DFT results

V_O in a-In-Ga-Zn-O (In:Ga:Zn = 1:1:2), 30 sampled sites that can trap electrons, Fermi level at the conduction band minimum by HSE06 (relaxed in HSE06) (remark: a learned potential made the glass; not checked against measurements) -> share of sites most stable in charge state 0 63 %, share of sites most stable in charge state +2 37 %
O vacancy holding two H in amorphous In-Ga-Zn oxide (In:Ga:Zn = 1:3:2), 8 sampled sites that can trap electrons, Fermi level at the conduction band minimum by DD-PBE0 (remark: a learned potential made the glass; not checked against measurements) -> share of sites most stable in charge state 0 62 %, share of sites most stable in charge state +2 38 %
an O vacancy in amorphous InGaZnO4, 64 sampled sites that can trap electrons, Fermi level at the conduction band minimum by HISS (remark: a learned potential made the glass; not checked against measurements) -> share of sites most stable in charge state 0 69 %, share of sites most stable in charge state +2 31 %